Calculated properties

Calculations on barium chromate(VI) in Pnma, No. 62 with HSE yield a calculated E_gap of 4.39 eV. When it is measured, the band gap is 2.63 eV.